DFT results

Y3Ag2In (P4/mmm), (101) surface, 3.4 Å film | HSE06 hybrid DFT (remark: doubtful: it includes the strain energy of another functional's geometry) | E_surf: 1.21 J m⁻²